## Sc₂Ga₂AlN₅ (scandium gallium aluminum nitride) (space group #12), O(N) defect (next to 4 Ga and 2 Sc), 1 out of 15
r2SCAN+D3(BJ) results
theoretical largest energy gap near the Fermi level: 2.069 eV
theoretical energy of the lowest unoccupied state relative to the highest occupied state: 0.000 eV

## TiO2-II (space group Pbcn), Lu substituting for Ti, 1 in 16
DFT-PBEsol results
remark: doubtful
substitutional energy: 1.67 eV

## CuHfNS (space group R-3m), (11-20) surface, 7.2 Å film
DFT-r2SCAN results
electron affinity (EA): 4.19 eV

## VTaC2 (space group C2/m), (100) surface, 12.9 Å film
vdW-DF results
electron work function: 3.79 eV

## Tl₂HgSe₂ (thallium mercury selenide) (space group #55), (010) facet, film 17.1 angstroms in thickness
r2SCAN+rVV10 results
ionization energy: 5.28 eV

## Ge2 Mn3 Si1 Zr3 (space group #189)
DFT-PBEsol results
unit cell dimension a: 6.557 Å
lattice parameter c: 3.775 Å
mass density: 7.229 g/cc
average nearest-neighbor distance: 2.553 Å
separation of the closest pair of atoms: 2.423 Å

## Al1 As1 In2 Sb2 (space group #22)
DFT-HSE06 results
theoretical band-gap energy: 0.00 eV

## vanadium dioxide (VO₂) (space group #63), (010) facet, film 10.4 angstroms in thickness
DFT-r2SCAN results
electron affinity (EA): 3.67 eV

## Mg₃Y₃IrPt₂ intermetallic (space group #189), (10-10) facet, film 18.9 angstroms in thickness
DFT-HSE06 results
remark: doubtful: it includes the strain energy of another functional's geometry
surface formation energy: 1.20 J/m^2

## Ta₂CoAl₃ intermetallic (space group #166), Hf(Ta) defect, 1 out of 8
DFT-r2SCAN results
electronic density of states near the Fermi level (within about 0.4 eV): 0.718 states/eV per atom

## Ge1 Mn1 S4 (space group #12), ultrathin sheet, 1-layer
r2SCAN+rVV10 results
cleavage energy E_cl: 0.30 J/m^2

## zinc-blende gallium nitride, Nᵢ× defect, supercell size: 32 atoms, chemical potential limit: Ga-rich
DFT-PBEsol results
formation energy: 5.98 eV